First-principles data

r2SCAN run on low-density non-crystalline InGaZnO4 (mass density 5.24 g/cm³), In atom (bonded to 5 O; 3.75 Å from the defect) at an O vacancy (charge 0; the missing O was bonded to 2 Ga and 1 Zn; nearest metals Zn at 1.4 Å, Ga at 1.7 Å, Ga at 2.8 Å, Ga at 3.6 Å and In at 3.7 Å) (remark: such values missed their lab check, which had only other elements; a learned potential made the glass) finished: ¹¹⁵In nuclear quadrupole coupling constant (C_Q) = 222 MHz, ηQ = 0.40
r2SCAN run on amorphous multicomponent oxide with In, Ga and Zn cations in a mole ratio of 2:1:1, In atom (bonded to 5 O at 2.03 to 2.22 Å), defect-free, melt-quenched sample 1 (remark: such values missed their lab check, which had only other elements; a learned potential made the glass) finished: ¹¹⁵In nuclear quadrupole coupling constant (C_Q) = -201 MHz, ηQ = 0.51
r2SCAN run on amorphous In-Ga oxide (In:Ga = 1:1), In atom (with a share of the trapped electrons; neighbours O at 2.14, 2.16 and 2.17 Å; nearest metal Ga at 2.67 Å; 3.5 Å from the defect) at interstitial H (charge -1; as a hydroxyl; nearest metals Ga at 2.4 Å, Ga at 2.5 Å, In at 2.7 Å, In at 2.7 Å and Ga at 2.7 Å) (remark: such values missed their lab check, which had only other elements; a learned potential made the glass; metals trap two of the electrons, and in HSE06 such forms are almost never as stable as charge +1; includes a lasting rearrangement of the glass) finished: ¹¹⁵In nuclear quadrupole coupling constant (C_Q) = -415 MHz, ηQ = 0.50
r2SCAN run on amorphous multicomponent oxide with In, Ga and Zn cations in a mole ratio of 10:1:1, In atom (bonded to 5 O at 2.08 to 2.19 Å), defect-free, melt-quenched sample 1 (remark: such values missed their lab check, which had only other elements; a learned potential made the glass) finished: ¹¹⁵In nuclear quadrupole coupling constant (C_Q) = 176 MHz, ηQ = 0.14
HSE06 on r2SCAN geometries run on amorphous multicomponent oxide with In, Ga and Zn cations in a mole ratio of 5:1:6, In atom (bonded to 6 O at 2.12 to 2.41 Å), defect-free, melt-quenched sample 4 (remark: such values missed their lab check, which had only other elements; a learned potential made the glass) finished: ¹¹⁵In nuclear quadrupole coupling constant (C_Q) = -138 MHz
r2SCAN run on amorphous multicomponent oxide with In, Ga and Zn cations in a mole ratio of 5:1:3, In atom (bonded to 5 O; 2.70 Å from the defect) at an O vacancy (charge 0; the missing O was bonded to 3 In and 1 Zn; nearest metals In at 1.7 Å, In at 1.9 Å, Zn at 2.2 Å, In at 2.7 Å and In at 3.5 Å) (remark: such values missed their lab check, which had only other elements; a learned potential made the glass) finished: ¹¹⁵In nuclear quadrupole coupling constant (C_Q) = 52 MHz, ηQ = 0.48
LAK on r2SCAN geometries run on amorphous form of In2O3, In atom (bonded to 5 O; to 6 O without the defect; 3.99 Å from the defect) at an O vacancy (charge +2; the missing O was bonded to 3 In; nearest metals In at 2.1 Å, In at 2.5 Å, In at 3.3 Å, In at 3.4 Å and In at 3.5 Å) (remark: such values missed their lab check, which had only other elements; a learned potential made the glass; includes a lasting rearrangement of the glass) finished: ¹¹⁵In nuclear quadrupole coupling constant (C_Q) = 98 MHz
r2SCAN run on amorphous multicomponent oxide with In, Ga and Zn cations in a mole ratio of 4:1:1, In atom (bonded to 6 O; 3.77 Å from the defect) at an O vacancy holding two H (charge +2; as one H on metal and a hydroxyl; the missing O was bonded to 3 In and 1 Zn; nearest metals Zn at 1.9 Å, In at 2.1 Å, In at 2.2 Å, In at 2.4 Å and In at 3.6 Å) (remark: such values missed their lab check, which had only other elements; a learned potential made the glass) finished: ¹¹⁵In nuclear quadrupole coupling constant (C_Q) = -334 MHz, ηQ = 0.56
HSE06 on r2SCAN geometries run on amorphous multicomponent oxide with In, Ga and Zn cations in a mole ratio of 4:2:3, In atom (bonded to 5 O; 3.22 Å from the defect) at interstitial H (charge -1; as H on metal; nearest metals In at 1.9 Å, In at 1.9 Å, Ga at 2.8 Å, Ga at 2.9 Å and In at 3.2 Å) (remark: such values missed their lab check, which had only other elements; a learned potential made the glass; usually not the lowest form at this charge) finished: ¹¹⁵In nuclear quadrupole coupling constant (C_Q) = -242 MHz
HSE06 on r2SCAN geometries run on amorphous multicomponent oxide with In, Ga and Zn cations in a mole ratio of 2:2:1, In atom (bonded to 6 O at 2.13 to 2.35 Å), defect-free, melt-quenched sample 1 (remark: such values missed their lab check, which had only other elements; a learned potential made the glass) finished: ¹¹⁵In nuclear quadrupole coupling constant (C_Q) = 206 MHz
HSE06 on r2SCAN geometries run on amorphous multicomponent oxide with In, Ga and Zn cations in a mole ratio of 1:2:1, In atom (bonded to 5 O and 1 H; to 5 O without the defect; 2.44 Å from the defect) at interstitial H (charge -1; as H on metal; nearest metals Ga at 1.7 Å, In at 2.1 Å, In at 2.4 Å, Zn at 2.8 Å and In at 3.0 Å) (remark: such values missed their lab check, which had only other elements; a learned potential made the glass; usually not the lowest form at this charge; includes a lasting rearrangement of the glass) finished: ¹¹⁵In nuclear quadrupole coupling constant (C_Q) = 243 MHz
LAK on r2SCAN geometries run on amorphous In-Ga oxide (In:Ga = 3:1), In atom (bonded to 6 O; 3.50 Å from the defect) (the higher in coupling of 2 such) at an O vacancy holding two H (charge +2; as one H on metal and a hydroxyl; the missing O was bonded to 1 In and 2 Ga; nearest metals Ga at 1.7 Å, Ga at 2.2 Å, In at 2.4 Å, In at 3.2 Å and Ga at 3.4 Å) (remark: such values missed their lab check, which had only other elements; a learned potential made the glass; includes a lasting rearrangement of the glass) finished: ¹¹⁵In nuclear quadrupole coupling constant (C_Q) = 242 MHz